Calculations on LiNbO2 (P63/mmc) (+2% biaxial strain in the (11-20) plane) with r2SCAN meta-GGA yield a calculated bandgap energy of 1.67 eV.